Simulation summary

Formula & Space group & System & Method & Remark & Result \\
\hline
platinum gallium silicide Pt$_{4}$GaSi & P4/mmm & - & HISS & - & density of states within about 0.4 eV of the Fermi level 0.128 states/eV per atom \\
HfZrCN & I$\bar{4}$m2 & - & r2SCAN+SOC & - & density of states within about 0.4 eV of the Fermi level 0.230 states/eV per atom \\
intermetallic TaPd$_{9}$Ga$_{2}$ & P4/mmm & - & rev-vdW-DF2 & - & density of states within about 0.4 eV of the Fermi level 0.496 states/eV per atom \\
intermetallic MgLa$_{2}$Y & I$\bar{4}$m2 & neutral interstitial O atom, 36-atom cell & MS-PBEl & - & density of states within about 0.4 eV of the Fermi level 1.321 states/eV per atom \\
potassium titanium tantalum oxide K$_{3}$TiTa$_{2}$O$_{9}$ & P$\bar{3}$m1 & neutral Ta vacancy, 30-atom cell & DFT (r2SCAN) & doubtful: the cell, or its vacuum, may be too small for this result & density of states within about 0.4 eV of the Fermi level 0.360 states/eV per atom \\
iron silicide Fe$_{5}$Si$_{3}$ & Im$\bar{3}$m & Mn-for-Fe substitution (next to 8 Fe), 20% Mn & DFT (r2SCAN) & - & density of states within about 0.4 eV of the Fermi level 0.320 states/eV per atom; spin polarisation near the Fermi level 93.39 %; net spin moment of the cell 3 μB; largest spin moment on one atom 2.850 μB \\
intermetallic MgPd$_{2}$Ga & P4/mmm & neutral Ga on the Mg site, 32-atom cell & mBEEF & - & density of states within about 0.4 eV of the Fermi level 0.389 states/eV per atom \\
BaPbTaNbO$_{6}$ & I4/mmm & - & BEEF-vdW & - & density of states within about 0.4 eV of the Fermi level 0.326 states/eV per atom \\
ruthenium platinum palladium silicide Ru$_{3}$PtPd$_{2}$Si$_{3}$ & Pm & neutral Pt vacancy, 36-atom cell & DFT (r2SCAN) & - & density of states within about 0.4 eV of the Fermi level 0.657 states/eV per atom \\
intermetallic MnFe$_{5}$Ni$_{6}$ & P4/mmm & - & hybrid DFT (HSE06) & - & density of states within about 0.4 eV of the Fermi level 0.482 states/eV per atom; spin polarisation near the Fermi level -59.90 %; largest spin moment on one atom 3.946 μB \\
Y4InGa3Al8 & I4/mmm & - & DFT (LDA) & - & density of states within about 0.4 eV of the Fermi level 0.353 states/eV per atom \\
intermetallic Au$_{2}$AgIn$_{2}$Sn & P$\bar{4}$m2 & Bi-for-Sn substitution, 1 in 4 & DFT (r2SCAN) & - & density of states within about 0.4 eV of the Fermi level 0.337 states/eV per atom \\
intermetallic Ca$_{4}$PdIn & C2/c & - & DFT (r2SCAN) & - & density of states within about 0.4 eV of the Fermi level 0.620 states/eV per atom \\
intermetallic Mg$_{6}$Rh$_{2}$Pd & P$\bar{3}$m1 & - & DFT-PBEsol & - & density of states within about 0.4 eV of the Fermi level 0.344 states/eV per atom \\
Ba2AuIn3Al4 & P-4m2 & neutral N interstitial, 30-atom cell & HISS & - & density of states within about 0.4 eV of the Fermi level 0.280 states/eV per atom \\
YbNi$_{2}$B$_{2}$C & I4/mmm & - & optB88-vdW & - & density of states within about 0.4 eV of the Fermi level 0.252 states/eV per atom \\
ordered Ir$_{2}$Si$_{0.5}$Ge$_{0.5}$ & Pmn2$_{1}$ & - & r2SCAN+SOC & - & density of states within about 0.4 eV of the Fermi level 0.491 states/eV per atom \\
intermetallic Ag$_{4}$In$_{5}$ & C2/m & Ga-for-In substitution (10-fold site), 1 in 15 & DFT (r2SCAN) & - & density of states within about 0.4 eV of the Fermi level 0.295 states/eV per atom \\
YRu6As4 & P-6m2 & Ge substituting for As (9-fold site), 1 in 12 & DFT (r2SCAN) & - & density of states within about 0.4 eV of the Fermi level 0.547 states/eV per atom \\
lanthanum palladium aluminum silicide La$_{2}$Pd$_{4}$Al$_{3}$Si & P$\bar{4}$m2 & - & HISS & - & density of states within about 0.4 eV of the Fermi level 0.471 states/eV per atom \\
intermetallic CaPd$_{4}$Sn$_{2}$ & I4/mcm & Cu-for-Pd substitution, 1 in 16 & hybrid DFT (HSE06) & - & density of states within about 0.4 eV of the Fermi level 0.314 states/eV per atom \\
A15 V3Ir & Pm-3n & Sb substituting for V, 1 in 24 & rev-vdW-DF2 & - & density of states within about 0.4 eV of the Fermi level 0.842 states/eV per atom \\
Hf$_{3}$NbCN$_{2}$ & I4mm & - & r2SCAN+SOC & - & density of states within about 0.4 eV of the Fermi level 0.400 states/eV per atom \\
strontium rhodium arsenide SrRh$_{2}$As$_{2}$ & P2$_{1}$/c & Y-for-Sr substitution, 1 in 8 & DFT (r2SCAN) & - & density of states within about 0.4 eV of the Fermi level 0.429 states/eV per atom \\